Simulation summary

We ran r2SCAN+D3(BJ) on STeW (#160) (+1% (0001) biaxial strain) and found that its volume is 21.9 Å³/atom.

We ran GGA-PBEsol on CaGe2Ru2Sr (#99) and found that its volume is 21.5 Å³/atom.